Computed values

Q: What does r²SCAN give for LaAu₄In₂ (space group I4/mmm)?
A: The unscreened Drude ħω_p is 4.66 eV, the lowest plasmon energy is 11.16 eV, the Q_LSP (−ε′/ε″) at 633 nm is 0.38, the α_s (opaque sample) is 34 %, the fraction of daylight transmitted by a 10-nm-thick film is 19 % and the hyperbolic bandwidth is 0.00 eV.